Simulation summary

tetragonal Ba1 Ge2 N4 Sr1 (I-4) by DFT-PBEsol => harmonic average of the effective mass of holes over crystal directions 0.983 m₀, G_VRH 51.24 GPa, Hill-averaged Young's modulus 133.7 GPa, elastic stiffness c11 242.5 GPa, elastic stiffness c12 75.94 GPa, elastic stiffness c13 86.12 GPa
Cu3Au-type Pt3In, Al on the Pt site, 1/24 substitution by DFT-HSE06 => average DOS within approximately ±0.4 eV of the Fermi level 0.419 states/eV per atom
tetragonal La1 N1 Rh1 Si1(100) surface (P4/nmm), 4.0 Å thick by r2SCAN+SOC => WF 3.08 eV
rhombohedral N6 Sc8 Zr1 (R-3), neutral vacancy on the Sc sublattice (6-fold site), 30-atom simulation cell by DFT-r2SCAN => average DOS within approximately ±0.4 eV of the Fermi level 0.355 states/eV per atom